Simulation summary

Compound	Space group	Functional	Absorption of a small sphere in water (400 to 700 nm) [μm²/μm³]	Absorption of a small sphere in water (700 to 1350 nm) [μm²/μm³]
LuPtAl	Pnma	r²SCAN	19	5.3
tetragonal NbPt9Zn2	No. 123	r²SCAN	9.3	3.2
tetragonal BaSrLa2Ir	No. 123	r²SCAN	26	7.4
tetragonal ZrTi2SnC	No. 123	r²SCAN	12	5.6